low-density a-InGaZnO4 model with ρ = 5.53 g·cm⁻³, O atom (neighbours Ga at 1.88 Å (which has 4 O), In at 2.01 Å (4 O), Zn at 2.05 Å (4 O)), no defects, quench #7, broadening = 1 eV, energy calibrated to expt. ZnO peak / LAK with a full core hole on r²SCAN geometries (remark: not checked against measurements; a learned potential made the glass) / O K-edge absorption cross section at the 1st of 5 peaks 0.35 Mb / σ_peak (O K-edge, 2nd of 5 peaks) 0.85 Mb / maximum cross-section of the 3rd of 5 peaks in the O K-edge absorption spectrum 0.93 Mb / maximum cross-section of the 4th of 5 peaks in the O K-edge absorption spectrum 0.48 Mb / maximum cross-section of the 5th of 5 peaks in the O K-edge absorption spectrum 0.37 Mb